Calculated properties

Within DFT (LDA), trigonal Ga2Ti4GeC (P-3m1, #164) (1/1 superlattice) is found to have a DOS within ~0.4 eV of EF of 0.695 states/eV per atom.
tetragonal ordered Sn0.5Ge0.5O2 (I-4m2, #119) was studied in DFT-HSE06, where its reciprocal of the direction-averaged inverse hole effective mass equals 2.834 m_0.
Within MACE-MPA-0 (machine-learned potential), TiNbFe3Pt3 (Pmm2) (1 + 1 superlattice) is found to have a G_VRH of 95.63 GPa, a Young's modulus (Voigt–Reuss–Hill average) of 248.6 GPa, a maximum phonon frequency at Γ (simulation cell) of 240.3 cm^-1, a ν (Hill average) of 0.300, a longitudinal wave speed cL in a polycrystal of 5.051 km s⁻¹ and a transverse acoustic velocity vT in polycrystalline form of 2.701 km s⁻¹.
Within DFT (LDA), tetragonal Nb-V-Ru-Zn compound NbVRu4Zn2 (P4/mmm, #123) (1/1 superlattice) (remark: doubtful: it includes the strain energy of another functional's geometry) is found to have a ΔHf of -0.19 eV atom⁻¹.